- AgRuO4 (space group I41/a): r2SCAN+DMFT at 600 K with no U on the anions 633 nm optical reflectivity within DMFT 35 %, E_g from paramagnetic DMFT optics 0.0 eV